1. wurtzite AlN (P6₃mc), (Li_{Al} + O_{N}) complex, charge +1, spin 1, about Cs symmetry, nucleus: Al with 4 N at 1.87 to 1.89 Å, 1.89 Å from the atom with the most spin, mean of 2 alike, the higher in isotropic coupling's size of 2 such: HSE06 aluminum-27 nuclear quadrupole coupling eQV_zz/h 3.78 MHz, electric field gradient asymmetry parameter 0.36, N↑ − N↓ in the atom's Voronoi cell -0.003 electrons, integrated s spin density inside the atomic PAW sphere -0.003 electrons, p contribution to the site's PAW-sphere spin magnetisation -0.005 electrons, d contribution to the site's PAW-sphere spin magnetisation 0.004 electrons